formula & symmetry & theory & unscreened plasma energy of free electrons [eV] & least unscreened plasma energy over polarisations [eV] & lowest plasmon [eV] & plasmonic quality −ε1/ε2 at 633 nm & sunlight absorbed by an opaque piece [%] & daylight through a 10 nm film [%] \\
\hline
Au3 Ba1 Sn1 & P4/nmm & r2SCAN meta-GGA & 4.64 & 4.19 & 10.13 & 0.36 & 42 & 36 \\